{"formula": "surface reaction CNH2_ads → NH2_ads + C_ads over Mo(321)", "xc": "RPBE//rev-vdW-DF2", "intrinsic activation energy of the surface step, from the adsorbed reactant [eV]": 0.79}